DFT results

Q: What does r2SCAN, by a search for non-collinear orders give for tetragonal KCuCoS2 [I-4m2]?
A: The net magnetic moment (non-collinear calculation) is 0.00 μB per formula unit.

Q: What does r2SCAN+U, by a search for non-collinear orders give for tetragonal BaMn3O4 [I-42m]?
A: The net magnetic moment (non-collinear calculation) is 1.60 μB per formula unit.

Task: estimate the r2SCAN+U, by a search for non-collinear orders result for wurtzite MnO.
Answer: net magnetic moment (non-collinear calculation) 0.00 μB per formula unit

Q: What does r2SCAN, by a search for non-collinear orders give for FeCr3S6 [P-1]?
A: The net magnetic moment (non-collinear calculation) is 4.00 μB per formula unit.